DFT results

Hf₂ZrTaS₈ (Cm, #8), As-for-S substitution (As(S)) (site 6 of 8), 1 out of 16 by r²SCAN+D3(BJ) -> lattice constant a 24.34 Å, lattice constant b 3.580 Å, lattice constant c 6.221 Å, mean distance from the doped site to its 3 nearest neighbours 2.611 Å, change in volume per atom 1.083 %
TiP₂O₆F₂ (P3̄, #147) by vdW-DF3-opt2 -> calculated smallest direct gap 3.228 eV
BaRh₂In₅(010) (Immm, #71), 19.5 Å thin film by DFT-HSE06 -> density of states within about 0.2 eV of the Fermi level 0.429 states/eV per atom
scandium sesquitelluride(010) (P2₁/m, #11), 4.1 Å thin film by DFT-HSE06 -> ionization energy 6.15 eV
HfZrAs₂S₂(100) (Imm2, #44), 3.6 Å thin film by DFT-r2SCAN -> surface energy 0.99 J/m2
Ga₂GeS(110) (I4̄2d, #122), 11.9 Å thin film by DFT-r2SCAN -> ionization energy 5.12 eV
SrLa2Sn2 (P4/mbm), Pb substituting for Sn, 1 in 12 by vdW-DF-cx -> density of states within about 0.4 eV of the Fermi level 0.810 states/eV per atom
Zr₂TaSe₅Te (Cm, #8) by r²SCAN+D3(BJ)-ATM (remark: doubtful: it includes the strain energy of another functional's geometry) -> formation energy -1.24 eV/atom
Li₂PdSb (F4̄3m, #216), neutral Sb vacancy defect (Vac(Sb)), 32-atom supercell, referenced to the pure elements by PET-OMAD-S (machine-learned potential) -> formation energy 2.32 eV
P-Ti₃AlC by rev-vdW-DF2 -> density of states within about 0.4 eV of the Fermi level 0.702 states/eV per atom
Ta3WC4 (C2/m) by DFT (LDA) -> density of states within about 0.4 eV of the Fermi level 0.352 states/eV per atom
Sc₂ZrPd(110) (P4/mmm, #123), 11.6 Å thin film by WC (remark: doubtful: it includes the strain energy of another functional's geometry) -> surface energy 1.37 J/m2
TaMo₈(100) (I4/mmm, #139), 9.4 Å thin film by DFT-HSE06 (remark: doubtful: it includes the strain energy of another functional's geometry) -> surface energy 3.79 J/m2
HHgOF (P2₁2₁2₁, #19), S-for-O substitution (S(O)), 1 out of 8 by rVV10 -> substitution energy 1.25 eV
Fe₅Co₃PdNi (P4mm, #99) by DFT-HSE06 -> density of states within about 0.2 eV of the Fermi level 0.215 states/eV per atom, spin polarisation near the Fermi level -9.19 %, largest spin moment on one atom 3.416 μB
La3VAlS7 (P63), neutral Al-on-La antisite, 24-atom cell, from the pure elements by MACE-MPA-0 (machine-learned potential) (remark: not the ground state) -> formation energy 4.32 eV
L12 TiPd3 (Pm-3m), (311) surface, 7.0 Å film by DFT-r2SCAN -> work function 4.45 eV
BaRuZnP, (100) film, about 8 Å thick (on the ordered crystal's own axes) by DFT-HSE06 -> density of states within about 0.2 eV of the Fermi level 0.355 states/eV per atom
TiNb2TaC4 (P4/mmm), neutral C vacancy (next to 4 Nb and 2 Ta), 32-atom cell, from the pure elements by r²SCAN+SOC (remark: doubtful: it includes the strain energy of another functional's geometry) -> formation energy 0.36 eV
Sn2Si9C (P3m1), neutral Sn vacancy (next to 4 Si), 36-atom cell by DFT-r2SCAN -> density of states within about 0.4 eV of the Fermi level 0.153 states/eV per atom
MnCu3Al6 (P3m1), Hg substituting for Al (site 3 of 6), 1 in 24 by PBEsol+DMFT -> largest lasting moment of a d shell in the paramagnet 1.372 μB, largest instantaneous moment of a d shell 2.259 μB
scandium orthotantalate (Pmn2₁, #31) by DFT-PBEsol -> volume 19.3 Å³/atom
3R beta-CuCNS (R3m), Ge substituting for C, 1 in 13 by M06-2X -> calculated gap between filled and empty levels 4.082 eV
Sc₇Te (Cmcm, #63), Se-for-Te substitution (Se(Te)), 1 out of 4 by DFT-r2SCAN -> lattice constant a 3.610 Å, lattice constant b 11.54 Å, lattice constant c 18.50 Å, mean distance from the doped site to its 11 nearest neighbours 3.076 Å, change in volume per atom -1.234 %